Computed values

According to LDA, NTa2 (I4_1/amd) has a DOS within ~0.2 eV of EF of 0.390 states/eV per atom.

At the GGA-PBE level, CoLa2NbS6 (P4/mmm) shows a DOS within ~0.2 eV of EF of 0.679 states/eV per atom and a DOS spin polarization near EF of 3.97 %.

According to LDA, Rh4Ti3Al (Im-3m) has a DOS within ~0.2 eV of EF of 1.212 states/eV per atom.

At the GGA-PBEsol level, Al4MoNb (F222) (under 5 GPa pressure) shows a DOS within ~0.2 eV of EF of 0.803 states/eV per atom.

According to r²SCAN, Al3C4Ti3 (P3m1) (keeping the Hf3Ti3C4 lattice) has a DOS within ~0.2 eV of EF of 0.504 states/eV per atom.

According to GGA-PBEsol, MnFePd3Ni3 (P-4m2) (+1% uniaxial strain along [110], other dimensions held) has a DOS within ~0.2 eV of EF of 0.694 states/eV per atom, a DOS spin polarization near EF of -55.05 % and a largest atomic spin magnetic moment of 3.692 μB.

At the LDA level, orthorhombic GeNi (Pnma) (ε_[100] = +0.8%, uniaxial) shows a DOS within ~0.2 eV of EF of 0.304 states/eV per atom.

According to LDA, NTa (P-6m2) (keeping the WN lattice) has a DOS within ~0.2 eV of EF of 0.035 states/eV per atom.

At the LAK level, Au3Sn (P-6m2) (under 5 GPa pressure) shows a DOS within ~0.2 eV of EF of 0.289 states/eV per atom and a ⟨vF⟩ of 12.19 10⁵ m/s.

At the rev-vdW-DF2 level, TiMoTe4 (P-6m2) (+2.25% shear strain between [1-100] and [11-20]) shows a DOS within ~0.2 eV of EF of 0.344 states/eV per atom, an elastic strain energy of 1.218 meV atom⁻¹ and a τ_shear of 0.666 GPa.

At the GGA-PBEsol level, Co2Cu3 (R-3m) ((0001)-plane biaxial strain: +3%) shows a DOS within ~0.2 eV of EF of 0.949 states/eV per atom, a DOS spin polarization near EF of -63.99 %, a largest atomic spin magnetic moment of 1.559 μB, an elastic strain energy of 22.59 meV atom⁻¹ and an average in-plane stress (tensile positive) of 10.51 GPa.

According to GGA-PBE, GaSb (P-6m2) has a DOS within ~0.2 eV of EF of 0.492 states/eV per atom and a ⟨vF⟩ of 11.00 10⁵ m/s.

At the GGA-PBEsol level, CCr2NTi4 (P-3m1) shows a DOS within ~0.2 eV of EF of 0.688 states/eV per atom, a DOS spin polarization near EF of -7.68 % and a largest atomic spin magnetic moment of 2.028 μB.

According to PW91, AlCNTi (P4/mmm) has a DOS within ~0.2 eV of EF of 0.061 states/eV per atom.

At the GGA-PBEsol level, CoNi2Cu (R3m) shows a DOS within ~0.2 eV of EF of 1.087 states/eV per atom, a ⟨vF⟩ of 2.830 10⁵ m/s, a DOS spin polarization near EF of -66.62 % and a largest atomic spin magnetic moment of 1.642 μB.

According to optB86b-vdW, a 2D form of CrS8Sn2W (biaxial in-plane strain ε = +3%) (remark: doubtful: the average over energy may be far from the value at the Fermi level itself, and can even change the other way) has a DOS within ~0.2 eV of EF of 0.398 states/eV per atom.

According to r²SCAN, Al3NiRu2 (Cmmm) ((001)-plane biaxial strain: +1.5%) (remark: doubtful: the average over energy may be far from the value at the Fermi level itself, and can even change the other way) has a DOS within ~0.2 eV of EF of 0.253 states/eV per atom.

At the r²SCAN level, C2N2Nb3V (R3m) shows a DOS within ~0.2 eV of EF of 0.501 states/eV per atom.

According to r²SCAN+D3(BJ), BiI (P63/mmc) (remark: doubtful) has a DOS within ~0.2 eV of EF of 1.068 states/eV per atom.

According to WC, CoCuSn2 (Pmn2_1) has a DOS within ~0.2 eV of EF of 0.504 states/eV per atom.

According to revPBE, BiFeLa2O6 (P-6m2) has a DOS within ~0.2 eV of EF of 0.285 states/eV per atom, a DOS spin polarization near EF of 3.47 % and a largest atomic spin magnetic moment of 3.211 μB.

At the GGA-PBE level, Fe2SeTe (P3m1) shows a DOS within ~0.2 eV of EF of 1.326 states/eV per atom, a ⟨vF⟩ of 1.170 10⁵ m/s and a largest atomic spin magnetic moment of 2.778 μB.

According to GGA-PBE, Co2Ni2GeSi3 (Pm) (-1.5% biaxial strain in the (001) plane) has a DOS within ~0.2 eV of EF of 0.373 states/eV per atom, an elastic strain energy of 5.496 meV atom⁻¹ and an average in-plane stress (tensile positive) of -4.660 GPa.

According to GGA-PBEsol, NiPtSi2 (Pmn2_1) has a DOS within ~0.2 eV of EF of 0.280 states/eV per atom.